Simulation summary

stibnite (Sb₂S₃), O_{S} defect, Wyckoff position 4c, coordinated by 3 Sb at an average distance of 2.63 Å by r2SCAN+rVV10 => Bader charge of the O atom (defect charge 0) -1.24 e, Bader charge of the O atom (defect charge -2) -1.25 e